Br-modified Ge(100) (6.3 Br atoms/nm² added to the clean p(2×2) buckled-dimer surface), recoil ejection of GeBr from the surface, T = 0 K, supercell area 1.28 nm², one trajectory following a 7.012 eV outward normal recoil of the whole GeBr species, with its Ge atom 2.18 Å deeper than the topmost atom and 3 Ge–Ge bonds to the surface | r2SCAN molecular dynamics | spin magnetic moment within the atom-centered spheres of the GeBr at 17.18 fs into the trajectory: 0.00 μB | spin magnetic moment within the atom-centered spheres of the GeBr at 39.28 fs into the trajectory: 0.00 μB | spin magnetic moment within the atom-centered spheres of the GeBr at 60.11 fs into the trajectory: 0.00 μB | spin magnetic moment within the atom-centered spheres of the GeBr at 88.26 fs into the trajectory: 0.00 μB | spin magnetic moment within the atom-centered spheres of the GeBr at 118.31 fs into the trajectory: 0.00 μB | spin magnetic moment within the atom-centered spheres of the GeBr at 154.31 fs into the trajectory: 0.00 μB